DFT results

With GGA-PBE, we obtain for TiNbRu₂ in Fm3̄m a volume per atom of 15.3 Å³ per atom. Experiment gives bulk InN (zincblende, F-43m) a band gap of 0.61 eV (direct). With GGA-PBEsol, we obtain for a (110)-oriented cubic InN surface (5.3 Å thin film) a theoretical VBM–CBM gap of 0.62 eV. Calculations on a neutral H interstitial defect in LaPb₃ in P4/mmm (+1% biaxial strain in the (001) plane, 32-atom supercell) with GGA-PBEsol yield an electronic density of states near the Fermi level (within about 0.4 eV) of 0.614 states/eV per atom. In experiments on Cu4Al3 (monoclinic), the band gap is 0 eV (metallic, no gap). With RPBE, we obtain for Cu₄Al₃ in R3̄m a theoretical VBM–CBM gap of 0.00 eV. Calculations on the (100) surface of HfO2 in P42/nmc (16.2 Å film) with PW91 (remark: doubtful: it includes the strain energy of another functional's geometry) yield an E_surf of 1.48 J m-2. Calculations on AlInSc2O6 in R3 with PW91 yield a theoretical VBM–CBM gap of 3.26 eV. With r2SCAN meta-GGA, we obtain for the (110) surface of C in Fd-3m (8.8 Å film, hydrogen-capped) an ionization potential (IP) of 3.13 eV. Calculations on the (100) surface of β-Ga2O3 in C2/m (17.9 Å film) with GGA-PBE yield an ionization potential (IP) of 7.02 eV. With GGA-PBEsol, we obtain for a (112̄0)-oriented ordered In₀.₅Ga₀.₅P surface in R3̄m (7.5 Å thin film) an electronic density of states near the Fermi level (within about 0.2 eV) of 0.333 states/eV per atom. With GGA-PBE, we obtain for Ga substituting for In in Sc6In2CN in Fm-3m (1 in 8) an electronic density of states near the Fermi level (within about 0.4 eV) of 0.346 states/eV per atom. Calculations on the (010) surface of Ti3CN2 in Immm (4.2 Å film) with optB88-vdW (remark: doubtful: it includes the strain energy of another functional's geometry) yield an E_surf of 1.77 J m-2. Calculations on a (112̄0)-oriented HfTa surface in R3̄m (9.1 Å thin film) with GGA-PBEsol yield a work function φ of 3.44 eV. With GGA-PBEsol, we obtain for a (111)-oriented IrSn₂ surface in Fm3̄m (14.7 Å thin film) a work function φ of 4.37 eV. Calculations on Ta₂VC₃ in Immm with DFT-LDA yield an electronic density of states near the Fermi level (within about 0.2 eV) of 0.416 states/eV per atom. With r2SCAN meta-GGA, we obtain for a (112̄0)-oriented In₂NAs surface in R3m (5.8 Å thin film) (remark: doubtful: it includes the strain energy of another functional's geometry) an E_surf of 0.55 J m-2. With MACE-MPA-0 (machine-learned potential), we obtain for a neutral Te-on-Sb antisite (site 1 of 4) in a sheet of Sb₄S₃SeTe₂ (vs. pure elements, 20 atoms/cell) a formation enthalpy of 0.78 eV. With revPBE+D3(BJ), we obtain for a (101̄0)-oriented wurtzite AlN surface in P6₃mc (16.2 Å thin film) (remark: doubtful: it includes the strain energy of another functional's geometry) an E_surf of 2.85 J m-2. Calculations on Sn on the Sb site in hexagonal Ge₂Sb₂Te₅ in P3̄m1 (x_Sn = 25%) with DFT-LDA yield a theoretical occupied-unoccupied gap of 0.000 eV. Calculations on a (010)-oriented FeB-type YNi surface (8.1 Å thin film) with r2SCAN meta-GGA yield a work function φ of 3.44 eV. With GGA-PBEsol, we obtain for a (112̄0)-oriented TlGaPAs surface in R3m (4.1 Å thin film) an ionization potential (IP) of 5.19 eV. With PW91, we obtain for a (110)-oriented TiNbGe₄ surface in F222 (8.6 Å thin film) an electronic density of states near the Fermi level (within about 0.2 eV) of 0.679 states/eV per atom. With HSEsol, we obtain for the (11-20) surface of Cd2SSe in P3m1 (4.3 Å film) an E_vac − E_CBM of 3.56 eV. With LDA (VWN), we obtain for Ag9In2Sn in P2/m an electronic density of states near the Fermi level (within about 0.4 eV) of 0.292 states/eV per atom. With GGA-PBEsol, we obtain for Mn₃SeTe₂ in P3̄m1 an electronic density of states near the Fermi level (within about 0.4 eV) of 0.692 states/eV per atom, a near-EF spin polarization of -32.50 % and a largest on-site spin moment of 3.941 Bohr magnetons.